Simulation summary

crystal; symmetry; system; theory; remark; result
amorphous In-Ga-Zn-O (In:Ga:Zn = 2:3:1); -; "Ga atom (neighbours O at 1.81, 1.83 and 1.88 Å; H at 1.56 Å; nearest metal Ga at 2.78 Å; 1.56 Å from the defect) at interstitial H (charge -1; as H on metal; nearest metals Ga at 1.6 Å, Ga at 2.3 Å, Ga at 2.5 Å, Ga at 2.7 Å and Ga at 3.0 Å)"; LAK ΔSCF on r2SCAN geometries; "not checked against measurements; a learned potential made the glass; usually not the lowest form at this charge; without the cell's charged background, about 0.2 eV higher per unit of positive charge"; core-level Ga 2p binding-energy shift (relative to its element's mean in the defect-free film) -0.48 eV
Os; P63/mmc; in tension along [2-1-10], other stresses relaxed; RPBE; the same calculation in r2SCAN missed its lab check; ideal tensile strength (first peak of the true stress) 36.1 GPa
La/Nb co-substituted Pca2₁ HfO2 (La on 6.25% of cation sites, Nb on 6.25% of cation sites); -; (001) film at -2% biaxial strain, one quasi-random Hf28La2Nb2O64 cell, uniform polarization reversal through the tetragonal structure; HSE06 on r2SCAN+rVV10 geometries; -; calculated band gap (at the transition state) 4.75 eV
unmodified nickel (111); -; ordered monolayer of the alkyne C10H18 (R-C≡CH → RCC* + ½ H2, R = octyl), 3.85 molecules per nm², 1 per cell; optB88-vdW on rev-vdW-DF2 geometries; "not checked against measurements; uncertain by about 0.2 μB"; change in the ferromagnetic slab's spin moment on coating -1.3 μB per molecule
monoclinic zirconia; P21/c; Rh incorporated on the Zr sublattice, charge +1, spin 1, about C1 symmetry, nucleus: O with 1 Rh at 2.03 Å and 3 Zr at 2.19 to 2.32 Å, 2.03 Å from the atom with the most spin; r2SCAN on HSE06 geometries; -; "quadrupole coupling eQVzz/h of ¹⁷O -3.96 MHz; net spin on the atom (in its Voronoi cell) 0.055 electrons"
prereaction complex for the ligand exchange CuI(g) + SiH(CH3)3(g) → CuH(g) + SiI(CH3)3(g); -; singlet; ωB97X-D3(BJ); -; "Cu-I distance (bond that the reaction breaks) 2.38 Å; Cu-I Mayer bond order (bond that the reaction breaks) 1.02; Si-H distance (bond that the reaction breaks) 1.58 Å; Si-H Mayer bond order (bond that the reaction breaks) 0.53; Cu-H distance (bond that the reaction forms) 1.60 Å; Cu-H Mayer bond order (bond that the reaction forms) 0.39"
hydroxylated rutile SnO2(110), with 4.7 terminal OH and 4.7 bridging OH per nm²; -; ordered monolayer of the silanetriol C6H8O3Si (O-H* + R-Si(OH)3 → O-Si(OH)2R* + H2O, R = phenyl); optB88-vdW on rev-vdW-DF2 geometries; "this kind of calculation missed its lab check; sensitive to the slab's thickness; the silanes aren't cross-linked; at one density or more, includes a rearrangement of the surface"; packing density with the lowest energy per molecule (out of 3.11 and 4.66) 3.11 molecules/nm²
monoclinic HfO2; P21/c; Sn on Hf's site next to a vacancy of O, charge -2, on the O site with 3 Hf at 2.04 to 2.14 Å, atom: Sn with 4 O at 2.16 to 2.60 Å, part of the defect; HSE06 ΔSCF on r2SCAN geometries; such values missed their lab check, which had only other elements; core-level Sn 3d binding-energy shift (relative to Sn on Hf's site at charge 0) -3.14 eV